Calculated properties

Compound, Symmetry, Method, Volume of the MLFF-optimized structure without DFT optimization [Å³/atom], ΔEf with both energy and relaxation from an ML potential instead of DFT [eV per atom], "Energy relative to competing phases from a machine-learning potential, on a geometry optimized with the potential but not with DFT [meV atom⁻¹]"
La2NiI, "Pnma, orthorhombic", "a learned potential, on a structure that the potential relaxed and DFT didn't", 29.30, -0.744, 53
NdRhPb3, "I4mm, tetragonal", "a learned potential, on a structure that the potential relaxed and DFT didn't", 26.09, -0.286, 174
DyGa3Te5, "Cm, monoclinic", "a learned potential, on a structure that the potential relaxed and DFT didn't", 33.60, -0.685, 86
K2NiBi2, "P4/mbm, tetragonal", "a learned potential, on a structure that the potential relaxed and DFT didn't", 29.59, -0.172, 178
Cu2CdMnO6, C2/m, "a learned potential, on a structure that the potential relaxed and DFT didn't", 11.47, -0.995, 160
LaNi4Ga, "P6/mmm, hexagonal", "a learned potential, on a structure that the potential relaxed and DFT didn't", 14.86, -0.393, 62
BaIr2B3, "P6/mmm, hexagonal", "a learned potential, on a structure that the potential relaxed and DFT didn't", 13.95, 0.173, 641
HgMnO3, "R-3c, rhombohedral", "a learned potential, on a structure that the potential relaxed and DFT didn't", 10.47, -1.193, 104